Simulation summary

## InGaZnO4 (space group P2/m), Si on Ga's site next to a vacancy of Zn, Ga and Zn ordered in rows, charge 0, spin 1/2, about C1 symmetry, nucleus: O with 2 Ga at 1.87 to 2.18 Å and 2 Zn at 2.01 to 2.03 Å, 2.54 Å from the atom with the most spin
HSE06 results
remark: this charge is never the stable one
¹⁷O principal hyperfine coupling constant (smallest in magnitude): 0.68 MHz
¹⁷O principal hyperfine coupling constant (middle by magnitude): 0.90 MHz
largest-magnitude principal value of the ¹⁷O hyperfine tensor: -39.5 MHz
core contribution to the ¹⁷O Fermi contact term: 11.1 MHz

## HZO (HfZrO4) (space group Pc), nearest-neighbor v_O–C_O pair, polar orthorhombic phase, Hf and Zr in alternate (001) planes, charge +3, spin 1/2, on the O site with 1 Hf and 2 Zr at a mean 2.11 Å and the O site with 2 Hf and 1 Zr at a mean 2.11 Å, about C1 symmetry, nucleus: O with 2 Hf at 2.11 to 2.26 Å and 2 Zr at 2.15 to 2.29 Å, 2.64 Å from the atom with the most spin
HSE06 results
¹⁷O principal hyperfine coupling constant (smallest in magnitude): -8.80 MHz
¹⁷O principal hyperfine coupling constant (middle by magnitude): -9.05 MHz
largest-magnitude principal value of the ¹⁷O hyperfine tensor: -18.9 MHz
core contribution to the ¹⁷O Fermi contact term: 2.25 MHz

## hafnia (HfO2) (space group Pca21), point defect v_Hf, charge -3, spin 1/2, about C1 symmetry, nucleus: O with 4 Hf at 2.16 to 2.27 Å and 1 O at 2.20 Å, 2.2 Å from the atom with the most spin
HSE06 results
remark: this charge is never the stable one; the electron may be partly the host's own
¹⁷O principal hyperfine coupling constant (smallest in magnitude): -24.0 MHz
¹⁷O principal hyperfine coupling constant (middle by magnitude): -24.2 MHz
largest-magnitude principal value of the ¹⁷O hyperfine tensor: -113 MHz
core contribution to the ¹⁷O Fermi contact term: 24.9 MHz

## α-quartz silica, nearest-neighbor Mg_Si–F_O pair, charge 0, spin 1/2, about C1 symmetry, nucleus: O with 1 Si at 1.67 Å and 1 Mg at 1.99 Å, with the most spin
HSE06 results
remark: HSE06, which gave the structure, may spread the hole too far
¹⁷O principal hyperfine coupling constant (smallest in magnitude): 83.5 MHz
¹⁷O principal hyperfine coupling constant (middle by magnitude): 84.5 MHz
largest-magnitude principal value of the ¹⁷O hyperfine tensor: -296 MHz
core contribution to the ¹⁷O Fermi contact term: 106 MHz

## argutite (germania), point defect v_O, charge +1, spin 1/2, about C2v symmetry, nucleus: O with 3 Ge at 1.86 to 1.95 Å, 1.86 Å from the atom with the most spin
HSE06 results
remark: this charge is never the stable one
¹⁷O principal hyperfine coupling constant (smallest in magnitude): -130 MHz
¹⁷O principal hyperfine coupling constant (middle by magnitude): -132 MHz
largest-magnitude principal value of the ¹⁷O hyperfine tensor: -175 MHz
core contribution to the ¹⁷O Fermi contact term: 8.56 MHz

## anatase TiO2 (space group I41/amd), Fe on Ti's site, charge 0, spin 2, about D2d symmetry, nucleus: O with 3 Ti at 1.88 to 2.01 Å, 4.27 Å from the atom with the most spin, mean of 4 alike
HSE06 results
¹⁷O principal hyperfine coupling constant (smallest in magnitude): 0.03 MHz
¹⁷O principal hyperfine coupling constant (middle by magnitude): 0.27 MHz
largest-magnitude principal value of the ¹⁷O hyperfine tensor: -0.63 MHz
core contribution to the ¹⁷O Fermi contact term: 0.05 MHz

## bixbyite indium(III) oxide (space group Ia-3), point defect Na_In, charge -1, spin 1/2, on the In site with 6 O at a mean 2.18 Å, about C1 symmetry, nucleus: O with 4 In at 2.13 to 2.25 Å, 2.69 Å from the atom with the most spin
HSE06 results
remark: this charge is never the stable one
¹⁷O principal hyperfine coupling constant (smallest in magnitude): 5.30 MHz
¹⁷O principal hyperfine coupling constant (middle by magnitude): 5.77 MHz
largest-magnitude principal value of the ¹⁷O hyperfine tensor: -27.2 MHz
core contribution to the ¹⁷O Fermi contact term: 9.13 MHz

## monoclinic zirconium dioxide, point defect Ge_Zr, charge +1, spin 1/2, about C1 symmetry, nucleus: O with 4 Zr at 2.15 to 2.29 Å, 2.53 Å from the atom with the most spin
HSE06 results
¹⁷O principal hyperfine coupling constant (smallest in magnitude): -1.44 MHz
¹⁷O principal hyperfine coupling constant (middle by magnitude): -1.53 MHz
largest-magnitude principal value of the ¹⁷O hyperfine tensor: -13.8 MHz
core contribution to the ¹⁷O Fermi contact term: 3.15 MHz

## theta-aluminum oxide, point defect v_Al, charge -1, spin 1, on the Al site with 4 O at a mean 1.77 Å, about C2h symmetry, nucleus: O with 4 Al at 1.80 to 2.05 Å, 2.62 Å from the atom with the most spin, mean of 4 alike
HSE06 results
¹⁷O principal hyperfine coupling constant (smallest in magnitude): -0.78 MHz
¹⁷O principal hyperfine coupling constant (middle by magnitude): -0.81 MHz
largest-magnitude principal value of the ¹⁷O hyperfine tensor: -9.30 MHz
core contribution to the ¹⁷O Fermi contact term: 2.17 MHz

## β-Ga2O3 (space group C2/m), Fe on Ga's site next to interstitial H, charge +1, spin 5/2, on the Ga site with 6 O at a mean 2.00 Å, about Cs symmetry, nucleus: O with 3 Ga at 1.87 to 2.10 Å and 1 Fe at 1.97 Å, 1.97 Å from the atom with the most spin
HSE06 results
¹⁷O principal hyperfine coupling constant (smallest in magnitude): -7.92 MHz
¹⁷O principal hyperfine coupling constant (middle by magnitude): -8.34 MHz
largest-magnitude principal value of the ¹⁷O hyperfine tensor: -18.7 MHz
core contribution to the ¹⁷O Fermi contact term: 3.37 MHz

## hafnium silicate (HfSiO4) (space group I41/amd), point defect B_Si, charge 0, spin 1/2, about Cs symmetry, nucleus: O with 1 B at 1.63 Å and 2 Hf at 2.30 to 2.37 Å, with the most spin
HSE06 results
¹⁷O principal hyperfine coupling constant (smallest in magnitude): 73.9 MHz
¹⁷O principal hyperfine coupling constant (middle by magnitude): 74.4 MHz
largest-magnitude principal value of the ¹⁷O hyperfine tensor: -309 MHz
core contribution to the ¹⁷O Fermi contact term: 109 MHz

## zinc oxide (ZnO), point defect Ag_Zn, charge 0, spin 1/2, about C3v symmetry, nucleus: O with 4 Zn at 1.97 Å, 4.96 Å from the atom with the most spin, mean of 3 alike
HSE06 results
¹⁷O principal hyperfine coupling constant (smallest in magnitude): -0.50 MHz
¹⁷O principal hyperfine coupling constant (middle by magnitude): -0.51 MHz
largest-magnitude principal value of the ¹⁷O hyperfine tensor: -5.76 MHz
core contribution to the ¹⁷O Fermi contact term: 1.38 MHz

## magnesium oxide (MgO), point defect v_Mg, charge 0, spin 1, about D4h symmetry, nucleus: O with 5 Mg at 2.14 to 2.23 Å, with the most spin, mean of 2 alike
HSE06 results
remark: HSE06, which gave the structure, may spread the hole too far
¹⁷O principal hyperfine coupling constant (smallest in magnitude): 34.9 MHz
¹⁷O principal hyperfine coupling constant (middle by magnitude): 34.9 MHz
largest-magnitude principal value of the ¹⁷O hyperfine tensor: -140 MHz
core contribution to the ¹⁷O Fermi contact term: 48.9 MHz